Calculated properties

Cl/In<sub>0.5</sub>Ga<sub>0.5</sub>As(110) with 4.1 Cl atoms nm⁻² adsorbed on the originally clean surface, removal of one surface atom as AsCl3(g), 1.46 nm^2 surface supercell
functional: r²SCAN+rVV10
remark: not checked against measurements; a rebuilt layer, which a real surface needn't reach; an upper bound; the alloy is an ordered stand-in
removal energy (at the easiest site found, with any ligands taken from the surface): 3.61 eV

initially bare (10-10)-oriented GaN after a surface uptake of 6.1 × 10¹⁴ HBr/cm², removal of one surface atom as NH3(g), 0.99 nm^2 surface supercell
functional: HSE06//r²SCAN+rVV10
remark: not checked against measurements; an upper bound
removal energy (at the easiest site found, with any ligands taken from the surface): 3.78 eV

initially bare diamond(100), with symmetric dimers (2×1), after adsorbing 7.9 HF per nm², removal of one surface atom as CF4(g), 1.01 nm^2 surface supercell
functional: HSE06//r²SCAN+rVV10
remark: not checked against measurements; an upper bound; r2SCAN+rVV10's magnetism here may be an artefact
removal energy (at the easiest site found, with any ligands taken from the surface): 8.27 eV

OH-terminated Si(111) (one OH per top Si) with 5.2 OH per nm² replaced by F, removal of one surface atom as SiF(g), 1.15 nm^2 surface supercell
functional: HSE06//r²SCAN+rVV10
remark: not checked against measurements; an upper bound
removal energy (at the easiest site found, with any ligands taken from the surface): 6.05 eV